DFT results

orthorhombic SiSe₂, Mg atom occupying a Si lattice site, 1 in 12
functional: r²SCAN+D3(BJ)
unit-cell edge length a: 5.613 Å
lattice parameter b: 10.16 Å
c: 5.889 Å
mean distance between the dopant and its 4 nearest neighbours: 2.556 Å
relative variation of the volume per atom: -0.134 %

IrBaNaH₆ [F-43m], Cd atom occupying an Ir lattice site, 1 in 4
functional: r²SCAN
unit-cell edge length a: 7.816 Å
mean distance between the dopant and its 6 nearest neighbours: 1.924 Å
relative variation of the volume per atom: 1.216 %

Pt₃RhLa₂Si₄ [C222]
functional: GGA-PBEsol
unit-cell edge length a: 5.932 Å
lattice parameter b: 5.989 Å
c: 9.938 Å

Mo₂WNbSe₈ [Imm2]
functional: r²SCAN+rVV10
unit-cell edge length a: 3.348 Å
lattice parameter b: 25.99 Å
c: 5.795 Å

ordered Mg₀.₄Zn₀.₆Se₀.₈Te₀.₂ [Cm]
functional: GGA-PBEsol
unit-cell edge length a: 7.123 Å
lattice parameter b: 4.121 Å
c: 17.23 Å
mass per unit volume: 4.563 g/cm3
mean nearest-neighbor separation: 2.494 Å
average distance d_avg from Zn to the 4 nearest atoms: 2.480 Å

ordered PbS₀.₇₅Se₀.₁₂₅Te₀.₁₂₅ [P2/m]
functional: r²SCAN
unit-cell edge length a: 7.431 Å
lattice parameter b: 4.293 Å
c: 14.23 Å

ilmenite-type TiMgO₃, Cd atom occupying a Ti lattice site, 7.14% Cd
functional: HSE
unit-cell edge length a: 5.063 Å
c: 13.93 Å
mean distance between the dopant and its 6 nearest neighbours: 2.165 Å
relative variation of the volume per atom: 1.239 %

BiInAg₄ [F-43m]
functional: r²SCAN
unit-cell edge length a: 7.956 Å

In₂AgTe₃I [Cm], Cl atom occupying a Te lattice site (next to 3 In), 5.56% Cl
functional: r²SCAN
unit-cell edge length a: 14.80 Å
lattice parameter b: 4.512 Å
c: 7.976 Å
mean distance between the dopant and its 3 nearest neighbours: 2.737 Å
relative variation of the volume per atom: 0.116 %

Sn₃GaLa₄ [Pmm2], Si atom occupying a Ga lattice site, 1 in 4
functional: r²SCAN
unit-cell edge length a: 4.389 Å
lattice parameter b: 4.800 Å
c: 11.87 Å
mean distance between the dopant and its 2 nearest neighbours: 2.883 Å
relative variation of the volume per atom: -0.517 %

PH4I [P4/nmm]
functional: r²SCAN+D3(BJ)
unit-cell edge length a: 6.258 Å
c: 4.625 Å
measured: a = 6.353, c = 4.629 Å (tetragonal)

AgSbS2 [Pnma], P substituting for Sb, 1 in 8
functional: r²SCAN
unit-cell edge length a: 6.254 Å
lattice parameter b: 3.860 Å
c: 15.65 Å
mean distance between the dopant and its 3 nearest neighbours: 2.152 Å
relative variation of the volume per atom: -1.235 %

Ni₂CoVSi₅ [Imm2]
functional: r²SCAN
unit-cell edge length a: 3.788 Å
lattice parameter b: 3.796 Å
c: 16.20 Å
mass per unit volume: 5.241 g/cm3
mean nearest-neighbor separation: 2.308 Å
shortest interatomic distance: 2.296 Å

GaRu₂Y₅ [Fmmm], Zn atom occupying a Ga lattice site, 1 in 4
functional: r²SCAN
unit-cell edge length a: 10.78 Å
lattice parameter b: 10.78 Å
c: 13.44 Å
mean distance between the dopant and its 10 nearest neighbours: 3.269 Å
relative variation of the volume per atom: -0.141 %

Al₄Co₃ [R-3m]
functional: r²SCAN
unit-cell edge length a: 4.001 Å
c: 19.20 Å
mass per unit volume: 5.329 g/cm3
mean nearest-neighbor separation: 2.409 Å
shortest interatomic distance: 2.384 Å

In7GaTe4Se4 [Pm], S substituting for Se (site 2 of 4), 12.5% S
functional: r²SCAN+D3(BJ)
unit-cell edge length a: 7.162 Å
lattice parameter b: 4.131 Å
c: 17.28 Å
mean distance between the dopant and its 3 nearest neighbours: 2.514 Å
relative variation of the volume per atom: -0.599 %

rhombohedral Bi₂Se₃, Co atom occupying a Bi lattice site, 1 in 14
functional: r²SCAN+rVV10
unit-cell edge length a: 4.101 Å
c: 29.20 Å
mean distance between the dopant and its 6 nearest neighbours: 2.489 Å
relative variation of the volume per atom: -2.689 %

Cu₂CoSc₃ [P4/mmm], Ta atom occupying a Sc lattice site (14-fold site), 1 in 12
functional: GGA-PBEsol
unit-cell edge length a: 3.146 Å
c: 9.566 Å
mean distance between the dopant and its 14 nearest neighbours: 2.835 Å
relative variation of the volume per atom: -0.517 %

Al₃Co₃NbTa [P4mm], Au atom occupying a Co lattice site (next to 4 Al, 4 Co and 4 Ta), 1 in 12
functional: r²SCAN
unit-cell edge length a: 3.904 Å
c: 7.511 Å
mean distance between the dopant and its 12 nearest neighbours: 2.788 Å
relative variation of the volume per atom: 1.694 %

Ge₃SSeTe [Cm]
functional: GGA-PBEsol
unit-cell edge length a: 7.046 Å
lattice parameter b: 3.958 Å
c: 9.616 Å
mass per unit volume: 5.655 g/cm3
mean nearest-neighbor separation: 2.618 Å
interaxial angle β in the conventional cell: 90.95 °

GaZr₂Sb₃ [P-4m2], Ta atom occupying a Zr lattice site, 1 in 8
functional: r²SCAN
unit-cell edge length a: 3.916 Å
c: 8.716 Å
mean distance between the dopant and its 9 nearest neighbours: 2.945 Å
relative variation of the volume per atom: -1.409 %

NbSc₂Si₂ [P4/mbm]
functional: r²SCAN
unit-cell edge length a: 6.894 Å
c: 3.777 Å

Mo₄V₃Ta [Pmmm], W atom occupying a vanadium lattice site (site 1 of 2), 1 in 12
functional: r²SCAN
unit-cell edge length a: 3.111 Å
lattice parameter b: 4.408 Å
c: 8.763 Å
mean distance between the dopant and its 8 nearest neighbours: 2.679 Å
relative variation of the volume per atom: 0.685 %

ZnZr₄N₃ [P6₃/mmc]
functional: r²SCAN
unit-cell edge length a: 3.260 Å
c: 24.55 Å